Simulation summary

Task: estimate the r2SCAN+rVV10 result for a C atom (bonded to 3 H and C; one of 9 alike) of intact adsorbed Ta(NtBu)(NEt2)3 on pristine Ru(0001) (surface concentration Γ = 0.63 nm⁻²).
Answer: C–H bond length 1.09 Å, bond distance R(C–C) 1.54 Å and height z (z = 0 at the top heavy atom of the adsorbate-free surface) 4.6 Å

Q: What does r2SCAN+rVV10 give for a C atom (in C8H20N2Si; bonded to 2 H, N and C; C-N 1.49 Å, C-C 1.52 Å) of reacted SiH2(NEt2)2 (split into C8H21N2Si (on Mo) and H (on Mo)) on bare Mo(110) (coverage 0.65 per nm²) (remark: other products may be lower)?
A: The C–H bond length is 1.09 Å and the height z (z = 0 at the top heavy atom of the adsorbate-free surface) is 3.4 Å.